{"compound": "NaSn", "space_group": "P4/mmm", "method": "PBEsol with the coupling to phonons", "Sommerfeld coefficient [mJ/(mol K²)]": 3.19}
{"compound": "AlSi3C3N", "space_group": "C2221", "method": "r2SCAN+D4", "minimum splitting between the top two valence bands near the VBM [eV]": 0.01, "hole effective mass in the lightest direction [m_e]": 0.67, "largest principal effective mass of holes [m_e]": 1.03, "VB1–VB2 splitting at the VBM [eV]": 0.06}
{"compound": "rhombohedral C₂HfLu", "space_group": "R3̄m, no. 166", "method": "r²SCAN", "total magnetic moment per atom [μ_B/atom]": 0.0}
{"compound": "cubic LiRuSnZr", "space_group": "F4̄3m, no. 216", "method": "GGA-PBEsol", "logarithmically averaged phonon energy ħω_log [meV]": 17.4, "λL (clean limit) [nm]": 67, "ξ0 (clean limit) [nm]": 29, "relative spread of the superconducting gap Δk across the Fermi surface [%]": 24, "λ⟨ω²⟩ [meV²]": 328}